{"compound": "BiSbTe3", "space_group": "P2/m", "system": "interstitial H atom, alloy with an ordered atomic arrangement", "method": "r2SCAN+rVV10", "H–Sb nearest-neighbour bond length for charge -1 [angstrom]": 1.78}